First-principles data

1. Na2UO2(BO3) [Cmcm]: r2SCAN+U net moment 0.00 μB/atom
2. monoclinic InCr<sub>5</sub>S<sub>8</sub> (indium chromium sulfide) [C2/m, No. 12]: r²SCAN net moment 0.00 μB/atom
3. tetragonal LiYbO<sub>2</sub> (lithium ytterbium oxide) [I4<sub>1</sub>/amd, No. 141]: r²SCAN net moment 0.25 μB/atom
4. rhombohedral NiGaV<sub>3</sub>Se<sub>8</sub> (nickel gallium vanadium selenide) [R3m, No. 160]: r²SCAN net moment 0.00 μB/atom
5. eta-Fe<sub>5</sub>Si<sub>3</sub>: r²SCAN net moment 0.00 μB/atom; vs observed: saturation moment per atom = 0.606 μB (D8_8 (Mn5Si3 type), 0 K)
6. rhombohedral NiIrF<sub>6</sub> (nickel iridium fluoride) [R-3, No. 148]: r2SCAN+U net moment 0.38 μB/atom
7. tetragonal NbSiO<sub>4</sub> [I4<sub>1</sub>/amd, No. 141]: r²SCAN net moment 0.00 μB/atom
8. orthorhombic Na<sub>5</sub>MnO<sub>4</sub> (sodium manganese oxide) [Pmn2<sub>1</sub>, No. 31]: r2SCAN+U net moment 0.00 μB/atom
9. hexagonal CoS: r²SCAN net moment 0.00 μB/atom
10. cubic Mn [I-43m, No. 217]: r²SCAN net moment 0.37 μB/atom
11. V5O12 [C2]: r2SCAN+U net moment 0.00 μB/atom
12. cubic WP<sub>2</sub>O<sub>7</sub> [Pa-3, No. 205]: r2SCAN+U net moment 0.00 μB/atom
13. monoclinic Na<sub>4</sub>FeO<sub>3</sub> (sodium iron oxide) [Cc, No. 9]: r2SCAN+U net moment 0.00 μB/atom
14. orthorhombic Sr<sub>2</sub>Mn<sub>2</sub>O<sub>5</sub> (strontium manganese oxide) [Pbam, No. 55]: r2SCAN+U net moment 0.00 μB/atom
15. monoclinic Ca<sub>2</sub>TiVO<sub>6</sub> (calcium titanium vanadium oxide) [P2<sub>1</sub>/c, No. 14]: r2SCAN+U net moment 0.10 μB/atom
16. monoclinic AgCrF<sub>5</sub> (silver chromium fluoride) [C2/m, No. 12]: r2SCAN+U net moment 0.00 μB/atom